| Formula | Symmetry | Method | Frequency of the lowest Γ-point optical mode (negative values denote imaginary frequencies) [cm⁻¹] | Mean electronic dielectric constant ε∞ | Orientationally averaged refractive index in the long-wavelength limit |
|---|---|---|---|---|---|
| Th₂N₂Se | P3̄m1 | DFT-PBEsol | 99.72 | 8.341 | 2.888 |